First-principles data

non-crystalline InGaZnO4 formed by cooling at 3 kelvin per picosecond, In atom (bonded to 6 O at 2.05 to 2.43 Å) (the higher in coupling of 2 such), defect-free quenched configuration #4; LAK on r2SCAN geometries (remark: such values missed their lab check, which had only other elements; a learned potential made the glass); ¹¹⁵In quadrupole coupling C_Q (eQV_zz/h): 304 MHz